Calculated properties

perovskite-structured BaSnO<sub>3</sub>, (001) film at +3% biaxial strain, space group Fmmm, pseudocubic axes a ≤ b, single domain at 0 K and fixed strain by DFT-LDA (remark: not checked against measurements; its symmetry isn't settled; the gap is narrow, which makes responses unsure) -> relative permittivity normal to the film between −1 and +1 MV/cm 18.2, induced OOP polarization at a bias field of 1 MV/cm 1.52 μC cm⁻², capacitive energy density at 1 MV/cm (E ⊥ film plane) 0.75 J/cm³
periodic (100) heterostructure of rutile-structured TiO<sub>2</sub> and HfO<sub>2</sub>, 3 and 3 cation planes in turn, stress-free, space group P2, the ideal rutile cell's axes, single domain at 0 K and fixed strain by DFT-LDA (remark: the same calculation in r2SCAN+rVV10 missed its lab check; the cell is polar, so this may be a frozen ferroelectric's response; undoped rutile TiO2 comes out much too soft) -> dielectric constant perpendicular to the layers from a finite difference between ±1 MV/cm 37.8, polarization change ΔP<sub>⊥</sub> under 1 MV/cm applied normal to the layers 3.26 μC cm⁻², W<sub>st</sub> (1 MV/cm, E ⊥ layers) 1.63 J/cm³
rutile-type TiO<sub>2</sub> with 4 In and 4 Ta substituted on the Ti sublattice per 8-formula-unit cell, lowest arrangement found, stress-free, space group P-421m, the ideal rutile cell's axes a ≤ b, single domain at 0 K and fixed strain by DFT-LDA (remark: the same calculation in r2SCAN+rVV10 missed its lab check; undoped rutile TiO2 comes out much too soft) -> differential permittivity along b averaged over fields from −1 to +1 MV/cm 30.8, induced dipole moment per unit volume along b in a 1 MV/cm field 2.63 μC cm⁻², b-axis energy storage density (ESD) at 1 MV/cm 1.32 J/cm³
SrTiO<sub>3</sub> perovskite (2 N_O + 1 O vacancy per 4 f.u.), most favorable arrangement found, cell and ions relaxed, space group P1, pseudo-cubic axes with a ≤ b ≤ c, monodomain fixed-strain response at 0 K by DFT (PBEsol) (remark: the same calculation in r2SCAN+rVV10 missed its lab check; the cell is polar, so this may be a frozen ferroelectric's response; omits the quantum motion that keeps real SrTiO3 non-polar) -> c-axis relative permittivity between −1 and +1 MV/cm 91.4, dielectric polarization induced by a c-axis bias of 1 MV/cm of the stiffer polarity 5.55 μC cm⁻², stored energy density at 1 MV/cm along c (stiffer field polarity) 2.54 J/cm³, electric polarisation induced by a 1 MV/cm field in the more polarisable sense of the c axis 10.45 μC cm⁻², energy storage density at 1 MV/cm in the softer direction along the c axis 5.46 J/cm³
anatase-phase TiO<sub>2</sub> in which 4 Ga and 4 Sb replace Ti atoms in a cell of 8 formula units, lowest-energy configuration found, relaxed to zero stress, space group P2/c, parent anatase axes with a ≤ b, single domain at 0 K and constant strain by DFT (PBEsol) (remark: the same calculation in r2SCAN+rVV10 missed its lab check) -> differential permittivity along b averaged over fields from −1 to +1 MV/cm 12.2, induced dipole moment per unit volume along b in a 1 MV/cm field 0.99 μC cm⁻², b-axis energy storage density (ESD) at 1 MV/cm 0.50 J/cm³
rutile-type TiO<sub>2</sub> with 1 Ga and 1 Ta substituted on the Ti sublattice per 8-formula-unit cell, lowest-energy ordering found, stress-free Cm structure, ideal rutile setting with a ≤ b, clamped single-domain response at 0 K by DFT-LDA (remark: the same calculation in r2SCAN+rVV10 missed its lab check; seems to include a switch that may be irreversible; the cell is polar, so this may be a frozen ferroelectric's response; undoped rutile TiO2 comes out much too soft) -> differential permittivity along b averaged over fields from −1 to +1 MV/cm 161, polarization change ΔP along b under a field of 1 MV/cm applied in the stiffer sense 10.68 μC cm⁻², ESD at 1 MV/cm along b (stiffer bias polarity) 5.16 J/cm³, induced polarization along b at 1 MV/cm for the field polarity with the larger response 17.61 μC cm⁻², W<sub>st</sub> (1 MV/cm, E ∥ b, softer sense) 5.46 J/cm³
anatase-type TiO<sub>2</sub> containing 1 oxygen vacancy and 2 Ti-site Er for every 8 formula units, lowest-energy configuration in the search, zero-stress geometry, symmetry P1, a ≤ b along the parent anatase axes, single-domain crystal at constant strain, 0 K by DFT (PBEsol) (remark: the same calculation in r2SCAN+rVV10 missed its lab check; the anatase cell is probably only metastable; the anatase cell is partly reconstructed) -> differential permittivity along b averaged over fields from −1 to +1 MV/cm 25.9, polarization change ΔP along b under a field of 1 MV/cm applied in the stiffer sense 2.05 μC cm⁻², ESD at 1 MV/cm along b (stiffer bias polarity) 1.00 J/cm³, induced polarization along b at 1 MV/cm for the field polarity with the larger response 2.35 μC cm⁻², W<sub>st</sub> (1 MV/cm, E ∥ b, softer sense) 1.21 J/cm³
perovskite BaTiO3 with 2 Hf for Ti in 8 formula units, one quasi-random cell, stress-free, space group Cm, pseudocubic axes a ≤ b ≤ c, single domain at 0 K and fixed strain by DFT-LDA (remark: the same calculation in r2SCAN+rVV10 missed its lab check; seems to include a switch that may be irreversible; the cell is polar, so this may be a frozen ferroelectric's response) -> differential permittivity along b averaged over fields from −1 to +1 MV/cm 169, polarization change ΔP along b under a field of 1 MV/cm applied in the stiffer sense 4.48 μC cm⁻², ESD at 1 MV/cm along b (stiffer bias polarity) 2.13 J/cm³, induced polarization along b at 1 MV/cm for the field polarity with the larger response 25.21 μC cm⁻², W<sub>st</sub> (1 MV/cm, E ∥ b, softer sense) 2.99 J/cm³
(110)-stacked superlattice of perovskite-structured SrTiO<sub>3</sub> and LaAlO<sub>3</sub>, 3 and 1 cation planes in turn, stress-free, space group Pmma, pseudocubic axes a ≤ b, single domain at 0 K and fixed strain by DFT (PBEsol) (remark: the same calculation in r2SCAN+rVV10 missed its lab check; its symmetry isn't settled; omits the quantum motion that keeps real SrTiO3 non-polar) -> dielectric constant perpendicular to the layers from a finite difference between ±1 MV/cm 103, polarization change ΔP<sub>⊥</sub> under 1 MV/cm applied normal to the layers 9.01 μC cm⁻², W<sub>st</sub> (1 MV/cm, E ⊥ layers) 4.40 J/cm³
anatase TiO<sub>2</sub>:Si (1 Si_Ti per 8 f.u.), (101) film at +2% biaxial strain, space group Cm, the ideal anatase cell's axes, single domain at 0 K and fixed strain by r2SCAN+rVV10 with PBEsol's Born charges and ε∞ (remark: this method missed its lab check) -> relative permittivity normal to the film between −1 and +1 MV/cm 35.2, field-induced polarization perpendicular to the film at 1 MV/cm, for the stiffer field polarity 3.02 μC cm⁻², ESD (1 MV/cm, field normal to film, stiffer sense) 1.51 J/cm³
TiO<sub>2</sub> in its anatase form, (101)-oriented film under -3% biaxial strain, space group C2/m, axes of the ideal anatase cell, single domain, 0 K, constant strain by r2SCAN+rVV10 with PBEsol's Born charges and ε∞ (remark: this method missed its lab check) -> relative permittivity normal to the film between −1 and +1 MV/cm 63.2, induced OOP polarization at a bias field of 1 MV/cm 5.51 μC cm⁻², capacitive energy density at 1 MV/cm (E ⊥ film plane) 2.76 J/cm³
SrHfO<sub>3</sub> (perovskite, 8 f.u.) with Al-for-Hf substitution (×1) and interstitial H (×1), most favorable arrangement found, cell and ions relaxed, space group P1, pseudo-cubic axes with a ≤ b ≤ c, monodomain fixed-strain response at 0 K by r2SCAN+rVV10 with PBEsol's Born charges and ε∞ (remark: not checked against measurements) -> c-axis relative permittivity between −1 and +1 MV/cm 29.2, ΔP<sub>c</sub> at 1 MV/cm 2.50 μC cm⁻², c-axis energy storage density (ESD) at 1 MV/cm 1.25 J/cm³
a (111) superlattice of perovskite SrTiO3 and CaTiO3, 2 and 2 cation planes in turn, stress-free, space group P1, pseudocubic axes a ≤ b ≤ c, single domain at 0 K and fixed strain by DFT (PBEsol) (remark: the same calculation in r2SCAN+rVV10 missed its lab check; functionals disagree on whether it's polar; seems to include a switch that may be irreversible; the cell is polar, so this may be a frozen ferroelectric's response; omits the quantum motion that keeps real SrTiO3 non-polar) -> dielectric constant perpendicular to the layers from a finite difference between ±1 MV/cm 303, polarization induced by 1 MV/cm (normal to the layers, in the stiffer sense) 15.48 μC/cm², energy density stored at 1 MV/cm (normal to the layers, in the stiffer sense) 5.82 J/cm³, polarization induced by 1 MV/cm (normal to the layers, in the softer sense) 38.04 μC/cm², energy density stored at 1 MV/cm (normal to the layers, in the softer sense) 5.81 J/cm³
perovskite-structured LaLuO<sub>3</sub>, (001) film, biaxial ε<sub>∥</sub> = 0%, SG Pnma, pc axes a ≤ b, monodomain, 0 K, const. strain by r2SCAN+rVV10 with PBEsol's Born charges and ε∞ (remark: not checked against measurements) -> relative permittivity normal to the film between −1 and +1 MV/cm 27.7, induced OOP polarization at a bias field of 1 MV/cm 2.37 μC cm⁻², capacitive energy density at 1 MV/cm (E ⊥ film plane) 1.20 J/cm³
anatase-type TiO<sub>2</sub> containing 1 interstitial Li and 1 Ti-site Ga for every 16 formula units, lowest-energy configuration in the search, zero-stress geometry, symmetry C2, a ≤ b along the parent anatase axes, single-domain crystal at constant strain, 0 K by DFT (PBEsol) (remark: the same calculation in r2SCAN+rVV10 missed its lab check) -> differential permittivity along b averaged over fields from −1 to +1 MV/cm 64.5, polarization change ΔP along b under a field of 1 MV/cm applied in the stiffer sense 5.57 μC cm⁻², ESD at 1 MV/cm along b (stiffer bias polarity) 2.75 J/cm³, induced polarization along b at 1 MV/cm for the field polarity with the larger response 5.67 μC cm⁻², W<sub>st</sub> (1 MV/cm, E ∥ b, softer sense) 2.80 J/cm³
rutile TiO2 with 3 Sn for Ti in 8 formula units, one quasi-random cell, stress-free, space group C2, the ideal rutile cell's axes a ≤ b, single domain at 0 K and fixed strain by DFT (PBEsol) (remark: the same calculation in r2SCAN+rVV10 missed its lab check; functionals give different space groups; the cell is polar, so this may be a frozen ferroelectric's response; undoped rutile TiO2 comes out much too soft) -> differential permittivity along b averaged over fields from −1 to +1 MV/cm 51.3, polarization change ΔP along b under a field of 1 MV/cm applied in the stiffer sense 4.38 μC cm⁻², ESD at 1 MV/cm along b (stiffer bias polarity) 2.19 J/cm³, induced polarization along b at 1 MV/cm for the field polarity with the larger response 4.52 μC cm⁻², W<sub>st</sub> (1 MV/cm, E ∥ b, softer sense) 2.29 J/cm³
a (101) superlattice of rutile TiO2 and GeO2, 2 and 1 cation planes in turn, stress-free, space group P21/c, the ideal rutile cell's axes, single domain at 0 K and fixed strain by r2SCAN+rVV10 with PBEsol's Born charges and ε∞ (remark: this method missed its lab check; undoped rutile TiO2 comes out much too soft) -> dielectric constant perpendicular to the layers from a finite difference between ±1 MV/cm 35.2, polarization change ΔP<sub>⊥</sub> under 1 MV/cm applied normal to the layers 3.03 μC cm⁻², W<sub>st</sub> (1 MV/cm, E ⊥ layers) 1.52 J/cm³
perovskite-structured CaZrO<sub>3</sub>, monodomain P21/c phase under (111) epitaxial strain of +2%, referred to pseudocubic axes a ≤ b ≤ c, fixed-strain response at 0 K by r2SCAN+rVV10 with PBEsol's Born charges and ε∞ (remark: not checked against measurements) -> relative permittivity normal to the film between −1 and +1 MV/cm 40.7, induced OOP polarization at a bias field of 1 MV/cm 3.52 μC cm⁻², capacitive energy density at 1 MV/cm (E ⊥ film plane) 1.74 J/cm³
a (001) superlattice of rock-salt MgO and CaO, 3 and 1 cation planes in turn, stress-free, space group P4/mmm, pseudocubic axes a ≤ b, single domain at 0 K and fixed strain by DFT-LDA (remark: not checked against measurements; r2SCAN+rVV10 misses the rise in permittivity seen in real (Be,Mg)O films) -> dielectric constant perpendicular to the layers from a finite difference between ±1 MV/cm 13.7, polarization change ΔP<sub>⊥</sub> under 1 MV/cm applied normal to the layers 1.12 μC cm⁻², W<sub>st</sub> (1 MV/cm, E ⊥ layers) 0.56 J/cm³
rutile-type TiO<sub>2</sub> with 2 Al and 2 Ta substituted on the Ti sublattice per 8-formula-unit cell, lowest arrangement found, stress-free, space group Imma, the ideal rutile cell's axes a ≤ b, single domain at 0 K and fixed strain by DFT-LDA (remark: the same calculation in r2SCAN+rVV10 missed its lab check; undoped rutile TiO2 comes out much too soft) -> c-axis relative permittivity between −1 and +1 MV/cm 88.9, ΔP<sub>c</sub> at 1 MV/cm 7.78 μC cm⁻², c-axis energy storage density (ESD) at 1 MV/cm 3.79 J/cm³
rutile-type TiO<sub>2</sub> with 1 Be and 2 Ta substituted on the Ti sublattice per 16-formula-unit cell, lowest-energy ordering found, stress-free Cm structure, ideal rutile setting with a ≤ b, clamped single-domain response at 0 K by DFT-LDA (remark: the same calculation in r2SCAN+rVV10 missed its lab check; the rutile cell is partly reconstructed; the rutile cell can't hold a distortion that may lower it; the cell is polar, so this may be a frozen ferroelectric's response; undoped rutile TiO2 comes out much too soft) -> c-axis relative permittivity between −1 and +1 MV/cm 156, ΔP<sub>c</sub> at 1 MV/cm 13.68 μC cm⁻², c-axis energy storage density (ESD) at 1 MV/cm 6.53 J/cm³
anatase-type TiO<sub>2</sub> containing 1 oxygen vacancy and 2 Ti-site B for every 8 formula units, lowest-energy configuration in the search, zero-stress geometry, symmetry P1, a ≤ b along the parent anatase axes, single-domain crystal at constant strain, 0 K by DFT (PBEsol) (remark: the same calculation in r2SCAN+rVV10 missed its lab check; the anatase cell is probably only metastable; the cell is polar, so this may be a frozen ferroelectric's response) -> dielectric constant along a between fields of ±1 MV/cm 42.7, ΔP<sub>a</sub> at E = 1 MV/cm (stiffer polarity) 3.55 μC cm⁻², capacitive energy density at an a-axis electric field of 1 MV/cm with the stiffer polarity 1.72 J/cm³, dielectric polarisation induced along a by a 1 MV cm⁻¹ field in the higher-permittivity sense 3.84 μC cm⁻², capacitive energy density at an a-axis electric field of 1 MV/cm with the softer polarity 1.90 J/cm³
perovskite-structured SmAlO<sub>3</sub>, Pnma, relaxed to zero stress, pseudocubic a ≤ b ≤ c, monodomain, T = 0 K, strain held fixed by DFT-LDA (remark: not checked against measurements) -> c-axis relative permittivity between −1 and +1 MV/cm 18.9, ΔP<sub>c</sub> at 1 MV/cm 1.59 μC cm⁻², c-axis energy storage density (ESD) at 1 MV/cm 0.79 J/cm³
Sn-substituted perovskite BaTiO<sub>3</sub> (3 Sn on Ti sites per 8 formula units), one quasi-random cell, stress-free, space group Cm, pseudocubic axes a ≤ b ≤ c, single domain at 0 K and fixed strain by r2SCAN+rVV10 with PBEsol's Born charges and ε∞ (remark: this method missed its lab check) -> dielectric constant along a between fields of ±1 MV/cm 29.7, ΔP<sub>a</sub> at E = 1 MV/cm (stiffer polarity) 2.45 μC cm⁻², capacitive energy density at an a-axis electric field of 1 MV/cm with the stiffer polarity 1.21 J/cm³, dielectric polarisation induced along a by a 1 MV cm⁻¹ field in the higher-permittivity sense 2.63 μC cm⁻², capacitive energy density at an a-axis electric field of 1 MV/cm with the softer polarity 1.34 J/cm³
perovskite-structured BaZrO<sub>3</sub>, (001) thin film, -1% in-plane biaxial strain, I4/mcm, pseudocubic setting with a ≤ b, single domain, clamped cell, 0 K by DFT (PBEsol) (remark: not checked against measurements) -> relative permittivity normal to the film between −1 and +1 MV/cm 54.2, induced OOP polarization at a bias field of 1 MV/cm 4.71 μC cm⁻², capacitive energy density at 1 MV/cm (E ⊥ film plane) 2.34 J/cm³
perovskite-structured KNbO<sub>3</sub>, (001) film at +1% biaxial strain, space group Amm2, pseudocubic axes a ≤ b, single domain at 0 K and fixed strain by r2SCAN+rVV10 with PBEsol's Born charges and ε∞ (remark: this method missed its lab check; the cell is polar, so this may be a frozen ferroelectric's response) -> relative permittivity normal to the film between −1 and +1 MV/cm 168, induced OOP polarization at a bias field of 1 MV/cm 14.77 μC cm⁻², capacitive energy density at 1 MV/cm (E ⊥ film plane) 5.05 J/cm³
rutile-phase TiO<sub>2</sub> with 1 substitutional Zr on the Ti sublattice per 8-formula-unit supercell, (001) film at +2% biaxial strain, space group C2, the ideal rutile cell's axes a ≤ b, single domain at 0 K and fixed strain by r2SCAN+rVV10 with PBEsol's Born charges and ε∞ (remark: this method missed its lab check; functionals disagree on how polar it is; the cell is polar, so this may be a frozen ferroelectric's response; undoped rutile TiO2 comes out much too soft) -> relative permittivity normal to the film between −1 and +1 MV/cm 178, induced OOP polarization at a bias field of 1 MV/cm 15.69 μC cm⁻², capacitive energy density at 1 MV/cm (E ⊥ film plane) 7.71 J/cm³
perovskite cell of 4 SrTiO<sub>3</sub> units with co-substitution of 1 Sr by La and 1 Ti by Al, lowest-energy configuration sampled, (110) thin film at +2% biaxial epitaxial strain, space group P1, a ≤ b in pseudocubic notation, monodomain at 0 K and constant strain by r2SCAN+rVV10 with PBEsol's Born charges and ε∞ (remark: this method missed its lab check; functionals disagree on how polar it is; for one orientation of the dopants; seems to include a switch that may be irreversible; the cell is polar, so this may be a frozen ferroelectric's response; omits the quantum motion that keeps real SrTiO3 non-polar) -> relative permittivity normal to the film between −1 and +1 MV/cm 126, field-induced polarization perpendicular to the film at 1 MV/cm, for the stiffer field polarity 7.73 μC cm⁻², ESD (1 MV/cm, field normal to film, stiffer sense) 3.68 J/cm³
rutile TiO2 with 2 La for Ti and 1 O vacancy in 12 formula units, lowest arrangement found, stress-free, space group P1, the ideal rutile cell's axes a ≤ b, single domain at 0 K and fixed strain by DFT (PBEsol) (remark: the same calculation in r2SCAN+rVV10 missed its lab check; the rutile cell is probably only metastable; the rutile cell is partly reconstructed; the rutile cell can't hold a distortion that may lower it; the cell is polar, so this may be a frozen ferroelectric's response; undoped rutile TiO2 comes out much too soft) -> differential permittivity along b averaged over fields from −1 to +1 MV/cm 69.7, polarization change ΔP along b under a field of 1 MV/cm applied in the stiffer sense 6.07 μC cm⁻², ESD at 1 MV/cm along b (stiffer bias polarity) 3.01 J/cm³, induced polarization along b at 1 MV/cm for the field polarity with the larger response 6.10 μC cm⁻², W<sub>st</sub> (1 MV/cm, E ∥ b, softer sense) 3.02 J/cm³
Ca<sub>3</sub>Hf<sub>2</sub>O<sub>7</sub> in the Ruddlesden-Popper structure, (001) film at -2% biaxial strain, space group Cmc21, the ideal Ruddlesden-Popper cell's axes a ≤ b, single domain at 0 K and fixed strain by r2SCAN+rVV10 with PBEsol's Born charges and ε∞ (remark: not checked against measurements) -> relative permittivity normal to the film between −1 and +1 MV/cm 22.0, induced OOP polarization at a bias field of 1 MV/cm 1.86 μC cm⁻², capacitive energy density at 1 MV/cm (E ⊥ film plane) 0.93 J/cm³
rutile-phase TiO<sub>2</sub> with 1 substitutional Sn on the Ti sublattice per 8-formula-unit supercell, stress-free, space group C2/m, the ideal rutile cell's axes a ≤ b, single domain at 0 K and fixed strain by DFT-LDA (remark: the same calculation in r2SCAN+rVV10 missed its lab check; undoped rutile TiO2 comes out much too soft) -> c-axis relative permittivity between −1 and +1 MV/cm 164, ΔP<sub>c</sub> at 1 MV/cm 14.45 μC cm⁻², c-axis energy storage density (ESD) at 1 MV/cm 6.65 J/cm³
perovskite-structured CaTiO<sub>3</sub>, (001) film at +3% biaxial strain, space group Pmn21, pseudocubic axes a ≤ b, single domain at 0 K and fixed strain by DFT (PBEsol) (remark: the same calculation in r2SCAN+rVV10 missed its lab check; the cell is polar, so this may be a frozen ferroelectric's response; r2SCAN+rVV10 overestimates undoped CaTiO3's permittivity) -> relative permittivity normal to the film between −1 and +1 MV/cm 58.2, induced OOP polarization at a bias field of 1 MV/cm 5.06 μC cm⁻², capacitive energy density at 1 MV/cm (E ⊥ film plane) 2.50 J/cm³